Computed values

YRh2Zn4 intermetallic [P42/mnm], (100) slab, t_film = 14.7 Å
functional: r2SCAN
surface formation energy: 1.64 J m-2